Calculated properties

Within r²SCAN, As₄AuSi₂ (I4̄2m, #121) is found to have a N(EF) with SOC of 0.41 per eV per atom.

Within r²SCAN+rVV10, GdS₃Tl₃ (P2₁/m, #11) is found to have a CBM effective mass of 0.32 m₀.

Within r²SCAN, CaMg10Ag2 (Fmmm) is found to have a DOS(EF) of 0.54 per eV per atom.

Within r²SCAN, F₂Mn₂OSe₂Sr₂ (I4/mmm, #139) is found to have a volume of 18.0 A^3/atom.

La₅P₂Si₂ (Cmce, #64) was studied in r²SCAN+rVV10, where its C11 equals 124 GPa, its C12 equals 38.2 GPa, its C13 equals 43.6 GPa, its C22 equals 129 GPa, its C23 equals 42.5 GPa and its C33 equals 123 GPa.

Au₂Bi₂Ca₃ (Cmmm, #65) was studied in r²SCAN+rVV10, where its nearest-neighbour spacing d(Au–Au) equals 2.76 Å, its shortest Au–Bi bond length equals 2.96 Å, its shortest Ca–Au bond length equals 3.05 Å and its shortest Ca–Bi bond length equals 3.45 Å.

As₂C₃Sc₈ (C2/m, #12) was studied in r²SCAN, where its product of resistivity and electron mean free path along the least favourable axis equals 58.9 ×10⁻¹⁶ Ω m² and its current spin polarization equals 0.0 %.

Within r²SCAN, Ba₃Cu₂O₁₀PtY₂ (C2/m, #12) is found to have a C11 of 238 GPa, a C12 of 77.6 GPa, a C13 of 87.8 GPa, a C22 of 219 GPa, a C23 of 62.9 GPa and a C33 of 159 GPa.

Nb₃WZr₂ (R3̄m, #166) was studied in r²SCAN, where its small-sphere absorption in water over the 400–700 nm range equals 9.8 μm²/μm³ and its small-sphere absorption in water over the 700–1350 nm range equals 4.2 μm²/μm³.

Within r²SCAN, the 119Sn Mössbauer spectrum of Al₂MgSnSr (Imm2, #44) is found to have a Sn IS vs. CaSnO₃ or SnO₂ of 1.85 mm/s, an electric quadrupole splitting at the tin nucleus of 1.15 mm/s, an EFG tensor eigenvalue Vzz for Sn of -13.8 ×10²¹ V/m² and an electric field gradient asymmetry η at the tin nucleus of 0.20.

Within r²SCAN+U, Mg2MnNb2O8 (C2/c) is found to have a Pugh's ratio B/G of 2.24, a longitudinal sound velocity vL of 6.98 km/s, a speed of sound (transverse waves) of 3.69 km/s, an average speed of sound of 4.12 km/s, a TD of 546 K and a κ_min of 1.6 W/m-K.

CoIn₅ (I4/mcm, #140) was studied in r²SCAN, where its EFG tensor eigenvalue Vzz for Co equals -1.46 ×10²¹ V/m², its electric field gradient asymmetry η at the cobalt nucleus equals 0.00, its Co quadrupolar coupling constant CQ (absolute value) equals 14.8 MHz and its highest nuclear quadrupole resonance frequency of cobalt equals 3.17 MHz.

Within r²SCAN, Al₅CuPd₆ (Immm, #71) is found to have a R(450 nm) of 31 %, a R(550 nm) of 57 %, a R(633 nm) of 76 % and a R(650 nm) of 80 %.

Within r²SCAN, BSn₃Zr₅ (P6₃/mcm, #193) is found to have an absorptive part of the interband relative permittivity at 0.5 eV of 55, an absorptive part of the interband relative permittivity at 0.75 eV of 21, an absorptive part of the interband relative permittivity at 1 eV of 20, an absorptive part of the interband relative permittivity at 1.25 eV of 20, an absorptive part of the interband relative permittivity at 1.5 eV of 16 and an absorptive part of the interband relative permittivity at 2 eV of 21.

AsBi₂Rb₃ (C2/c, #15) was studied in r²SCAN+rVV10, where its DOS(EF) equals 0.37 per eV per atom.

Au₃GaIn₂ (Cmcm, #63) was studied in r²SCAN, where its Ga 4s orbital occupancy per atom equals 1.4, its occupied Ga 4s band center relative to the Fermi level equals -6.36 eV, its Ga 4p orbital occupancy per atom equals 2.2 and its occupied Ga 4p band center relative to the Fermi level equals -3.68 eV.

Within HSE06, MgZn2(AsO4)2 (P21/c) is found to have a calculated band gap Eg of 4.89 eV.

Within r²SCAN, AgBaGaMg₂ (I4mm, #107) is found to have a DOS(EF) of 0.69 per eV per atom.

CuNa₃S₆Ti₂ (C2/m, #12) was studied in HSE06, where its calculated lowest direct bandgap equals 1.15 eV and its calculated band gap including spin-orbit coupling equals 1.15 eV.

Within r²SCAN, Ba₂InRh (Amm2, #38) is found to have a mean net atomic charge of Ba from Bader analysis of 1.09 e, a mean net atomic charge of Rh from Bader analysis of -1.45 e and a mean net atomic charge of In from Bader analysis of -0.74 e.

N₃YZr₂ (I4/mmm, #139) was studied in r²SCAN, where its unscreened Drude plasma energy equals 6.29 eV, its smallest principal Drude plasma energy ħω_p equals 5.33 eV, its lowest bulk plasmon energy equals 2.56 eV, its optical transparency window width ΔE above the plasmon equals 0.17 eV, its localized surface plasmon resonance quality factor −ε1/ε2 at 633 nm equals 4.2 and its solar-weighted absorptance of an optically thick sample equals 26 %.

Within r²SCAN, GaRh₅Sc₄ (P4/mmm, #123) is found to have an unscreened Drude plasma energy of 2.71 eV, a smallest principal Drude plasma energy ħω_p of 2.26 eV, a lowest bulk plasmon energy of 11.35 eV, a localized surface plasmon resonance quality factor −ε1/ε2 at 633 nm of 0.23, a solar-weighted absorptance of an optically thick sample of 43 % and a T_vis of a 10 nm film of 39 %.

Within r²SCAN + SOC, Na2TlSbBr6 (R3) is found to have a r2SCAN band gap with spin-orbit coupling of 2.46 eV.

CsAg2BrCl2 (P21/m) was studied in r²SCAN+rVV10 shifted to the HSE06 gap, where its long-wavelength limit of the optical refractive index n∞ equals 1.87, its optical dielectric constant equals 3.51, its refractive index n (λ = 589 nm) equals 1.92, its long-wavelength birefringence equals 0.022, its double refraction for 589 nm light equals 0.032 and its Abbe number (νd) equals 23.